DFT results

Sr2InGaS5 (space group Cmc21)
functional: r²SCAN shifted to the HSE06 gap
refractive index at long wavelengths: 2.32
electronic permittivity: 5.39
refractive index at 589 nm: 2.44
birefringence at long wavelengths: 0.065
birefringence at 589 nm: 0.074
Abbe number: 15

Ba₂FeV₂O₉ (space group P2₁/m, no. 11)
functional: r²SCAN+U shifted to the HSE06 gap
refractive index at long wavelengths: 2.11
electronic permittivity: 4.47
refractive index at 589 nm: 2.32
birefringence at long wavelengths: 0.127
birefringence at 589 nm: 0.314
onset of direct absorption at 1 per μm: 2.19 eV

Ba₂NdMoO₆ (space group C2/m, no. 12)
functional: r²SCAN+U shifted to the HSE06 gap
refractive index at long wavelengths: 2.19
electronic permittivity: 4.82
refractive index at 589 nm: 2.28
birefringence at long wavelengths: 0.054
birefringence at 589 nm: 0.069
onset of direct absorption at 1 per μm: 3.08 eV

Tl₂PbMnCl₆ (space group P1̄, no. 2)
functional: r²SCAN+U+rVV10 shifted to the HSE06 gap
refractive index at long wavelengths: 2.01
electronic permittivity: 4.03
refractive index at 589 nm: 2.07
birefringence at long wavelengths: 0.040
birefringence at 589 nm: 0.044
Abbe number: 22